Calculated properties

DFT (PBE) run on O6Pb2SnTi (P4/mmm) (remark: doubtful: it includes the strain energy of another functional's geometry) finished: E_f = -1.74 eV atom⁻¹
DFT (PBE) run on Lu2V17C3 (R-3m) finished: largest local magnetic moment (spin contribution) = 0.000 Bohr magnetons
hybrid DFT (HSE06) run on Mg3PbS4 (R3m), at 4 GPa finished: theoretical E_g^dir = 2.364 eV
DFT (PBEsol) run on perovskite F3KZn (Pm-3m) (remark: doubtful) finished: m_h* (harmonic average over directions) = 1.098 m_e
GLLB-SC run on cubic CdF3K, at 3 GPa finished: theoretical E_g^dir = 8.200 eV
rev-vdW-DF2 run on MnP-type FeP (Pnma) (remark: not the ground state) finished: total magnetic moment per atom = 0.18 μ_B/atom
PBE+D3(BJ) run on SSeTi (P-3m1), fixed HfSSe cell finished: average nearest-neighbour interatomic distance = 2.537 Å, avg. NN distance at the Ti site (6 neighbors) = 2.537 Å
MACE-MPA-0 (machine-learned potential) run on ordered Hg0.5Zn0.5O (P3m1) finished: atomic volume = 15.1 A^3/atom
SevenNet-l3i5 (machine-learned potential) run on Mg3O7Zn4 (R3m) finished: lowest zone-center optical phonon frequency (negative if imaginary) = 47.10 cm⁻¹
SevenNet-l3i5 (machine-learned potential) run on ordered Mg0.5Hg0.5 (R-3m) (remark: doubtful: it relaxed to a cell whose proportions differ from the given one's by over 8%) finished: E_f = -0.17 eV atom⁻¹ [experiment: MgHg (Pm-3m): formation enthalpy -56.3 kJ/mol (298 K, Knudsen effusion mass spectrometry)]
MACE-MPA-0 (machine-learned potential) run on Ti3Ta3Al2C4 (P3m1) finished: atomic volume = 12.8 A^3/atom
DFT (PBEsol) run on MnW3 (R-3m), fixed W3Re cell finished: density of states within about 0.2 eV of the Fermi energy = 0.837 states/eV per atom, Fermi velocity averaged over the Fermi surface = 4.131 10⁵ m/s, degree of spin polarisation around E_F = 44.53 %, largest local magnetic moment (spin contribution) = 1.792 Bohr magnetons